Computed values

PET-OMat-S (machine-learned potential) run on PbCdTe2 [R-3m, No. 166] finished: bulk modulus = 41 GPa
LDA run on GeTiO3 [R-3, No. 148] finished: volume = 13.1 Å³/atom
PW91 run on SnSi2Ge3 [P2], B substituting for Si (site 1 of 3), 1 in 8 finished: theoretical widest gap near the Fermi level = 0.261 eV, theoretical gap between filled and empty levels = 0.000 eV
PBEsol run on NaLiN2O6 [R-3, No. 148] finished: shear modulus (Hill average) = 19.82 GPa, Young's modulus (Hill average) = 50.25 GPa, highest zone-centre vibration of the computed cell = 1408 cm⁻¹, energy of mixing from NaNO3 and LiNO3 in the R-3c structure = 1.148 meV/atom, Poisson's ratio (Hill average) = 0.268, longitudinal speed of sound in a polycrystal = 5.138 km/s
optB88-vdW run on orthorhombic CaCl2 [Pnnm], (001) surface, 8.2 Å film finished: electron affinity = 1.85 eV
MACE-MPA-0+D3(BJ) (machine-learned potential) run on Na2PbO2(010) surface [P2_12_12_1, No. 19], d_slab = 13.5 Å finished: surface energy = 0.85 J/m2
PBEsol run on SnGe7 [P3m1, No. 156], neutral Ge vacancy defect (Vac_Ge) (site 1 of 7), in the tin-rich limit, using a cell of 32 atoms finished: formation energy = 2.15 eV
PBE run on HfTaSe4, atomically thin sheet (remark: doubtful) finished: density of states within about 0.4 eV of the Fermi level = 0.393 states/eV per atom
PBE0@PBE run on BP, slab model of the (110) surface, thickness of about 11 Å, with substitution of the outermost P by As finished: theoretical band gap = 1.79 eV
PBE0 run on Mg2Hg2ZnTe5 [Cm, No. 8] finished: theoretical widest gap near the Fermi level = 2.106 eV, theoretical gap between filled and empty levels = 2.106 eV
PBE+D3(BJ) run on PtPBr [P3m1, No. 156], atomically thin sheet, layer number N = 1 (remark: doubtful) finished: ionization energy = 5.52 eV
PBE0 run on NaCl, substitutional S impurity at the Cl site (S_Cl), substitution level 1/27 finished: theoretical widest gap near the Fermi level = 3.473 eV, theoretical gap between filled and empty levels = 2.654 eV, net spin moment of the cell = 1 μB, largest spin moment on one atom = 0.503 μB; vs expt.: undoped NaCl (Fm-3m): band gap = 8.6 eV (298 K)
PBE run on rock-salt HfN [Fm-3m], neutral N vacancy, 32-atom cell, N-rich (remark: doubtful: it includes the strain energy of another functional's geometry) finished: formation energy = 3.33 eV
HSE06 run on MgZnO2(11-20) surface [R3m, No. 160], d_slab = 8.2 Å finished: electron affinity = 3.29 eV
PW91 run on MgCdZn4O6 [Cm, No. 8], neutral antisite Cd on the Zn sublattice (Cd_Zn) (site 2 of 4), 36-atom cell, chemical potentials of the pure elements (remark: doubtful: it includes the strain energy of another functional's geometry) finished: formation energy = 1.03 eV
PBE run on Pd2Si(10-10) surface [P-62m, No. 189], d_slab = 11.2 Å finished: density of states within about 0.2 eV of the Fermi level = 0.269 states/eV per atom